We ran PET-OMAD-S (machine-learned potential) on a neutral In-on-Sr antisite (5-fold site) in Ba2Sr3In5Sn (P-6m2) (33-atom cell, from the pure elements) and found that its formation energy is 0.9 eV.
When CdSiSbAs (I2<sub>1</sub>2<sub>1</sub>2<sub>1</sub>, #24) is calculated with PET-OMat-S+D3(BJ) (machine-learned potential), the bulk modulus is 55 GPa.
When a neutral Cu vacancy (site 4 of 5) in Pt4NiCu11 (Fmmm) (32-atom cell) is calculated with HSE12s, the density of states within about 0.4 eV of the Fermi level is 0.306 states/eV per atom.
When Ca replacing Ba (site 2 of 2) in Ba<sub>3</sub>ZrFe<sub>2</sub>O<sub>9</sub> (P-3m1, #164) (1 in every 9 substituted) is calculated with r2SCAN meta-GGA, the net spin moment of the cell is 24 μB.